SbSr2 (space group No. 139) by r²SCAN+rVV10 → formation energy from the elements -1.1 eV atom⁻¹
Al2C2Hf3Ta (space group No. 156) by r²SCAN with the coupling to phonons → electronic heat capacity coefficient γel (r2SCAN functional) 8.70 mJ/(mol K²)